DFT results

Q: What does PBEsol on HSE06 geometries give for the mean line of the regular O atoms inside the amorphous HfO2 in a stack of amorphous HfO2/amorphous In3GaZn2O8 heterostructure (remark: one small model of the interface)?
A: The σ of the initial-state O 1s core-level shifts over atoms is 0.28 eV.

Q: What does r2SCAN give for the 84 O atoms in In-Zn-O in the amorphous phase (In:Zn at. ratio 1:2) (non-defective cell, melt-quench realization 1) (remark: not checked against measurements; a learned potential made the glass)?
A: The rms deviation of per-atom initial-state O 1s shifts from their mean is 0.29 eV, the min. O 1s ΔE_B (initial state, vs. mean) is -0.62 eV and the largest upward shift of the O 1s core-level binding energy from its site-averaged value (initial-state model) is 0.64 eV.

Task: estimate the PBEsol on HSE06 geometries result for the mean line of the regular O atoms inside the amorphous SiO2 in a stack of N-incorporated SiO2 on Si(001) (remark: one small model of the interface).
Answer: σ of the initial-state O 1s core-level shifts over atoms 0.14 eV

Q: What does PBEsol on HSE06 geometries give for the mean line of the regular O atoms inside the amorphous SiO2 on the channel's upper face in a stack of HfO2/SiO2/Si(001) (remark: one small model of the interface)?
A: The σ of the initial-state O 1s core-level shifts over atoms is 0.16 eV.